Calculated properties

| Formula | Symmetry | Functional | ΔH_f [eV atom⁻¹] | experiment |
|---|---|---|---|---|
| orthorhombic BaSn | Cmcm, #63 | r2SCAN | -0.85 | - |
| tetragonal Rb2HgF4 | I4/mmm, #139 | r2SCAN+rVV10 | -2.41 | - |
| cubic PtGeP | P2_13, #198 | r2SCAN | -0.44 | - |
| hexagonal Ti2NbN3 | P6_3/mmc, #194 | r2SCAN | -1.74 | - |
| trigonal Cu2ZrBr3Cl3 | P3, #143 | r2SCAN | -1.21 | - |
| orthorhombic Na2LiGa3I12 | P2_12_12_1, #19 | r2SCAN+rVV10 | -0.85 | - |
| CsP2 | P21/m | r2SCAN | -0.51 | - |
| hexagonal MoSeS | P-6m2, #187 | r2SCAN+D4 | -0.86 | - |
| hexagonal BaGa12O19 | P6_3mc, #186 | r2SCAN | -2.17 | - |
| rhombohedral KPb2SbTe4 | R-3m, #166 | r2SCAN+rVV10 | -0.55 | - |
| Nb2In7C | P-3m1 | PBEsol | -0.16 | - |
| monoclinic RuP6S2 | C2/m, #12 | r2SCAN | -0.29 | - |
| rhombohedral KNa3BaP2 | R3m, #160 | r2SCAN+rVV10 | -0.63 | - |
| orthorhombic BaTeS3 | Pnma, #62 | r2SCAN | -1.07 | - |
| ramsdellite-type TiO2 | - | r2SCAN+rVV10 | -3.32 | TiO2 (phase not stated): formation enthalpy = -939.7 kJ/mol (298.15 K) |
| BaLa2PdO5 | P4/mbm | r2SCAN | -2.90 | - |
| hexagonal CaZn2 | P6/mmm, #191 | PBEsol | -0.25 | CaZn2 (Imma): formation enthalpy = -22.5 kcal/mol (298 K) |
| trigonal K2ZrV2O8 | P-3, #147 | r2SCAN | -2.81 | - |
| V2Mo2O11 | C2/m | r2SCAN+rVV10 | -2.25 | - |
| KCu8Se8 | P-3m1 | r2SCAN+rVV10 | -0.30 | - |
| Rb3SbCl6 | Fm-3m | r2SCAN+rVV10 | -1.76 | - |
| monoclinic RbNaPdO2 | P2_1/m, #11 | r2SCAN | -1.13 | - |
| YCo2SnC | Cmcm | r2SCAN | -0.26 | - |
| trigonal La2UO6 | P-3m1, #164 | r2SCAN | -3.68 | - |
| tetragonal ScCuSi | I4/mmm, #139 | r2SCAN | -0.59 | - |
| monoclinic Pb2(CN2)S | C2/m, #12 | r2SCAN+rVV10 | -0.18 | - |
| tetragonal KHg4In6 | P4/mmm, #123 | PBE | -0.05 | - |
| Ba2AuSb | Fm-3m | HSE06 | -1.04 | - |
| orthorhombic KLi5Se3 | Amm2, #38 | r2SCAN+rVV10 | -1.30 | - |
| NaPdN | P4/mmm | r2SCAN+rVV10 | 0.17 | - |
| rhombohedral KSnCl3 | R3c, #161 | r2SCAN+rVV10 | -1.62 | - |
| HgPt2S3 | I-4m2 | HSE06 | -0.40 | - |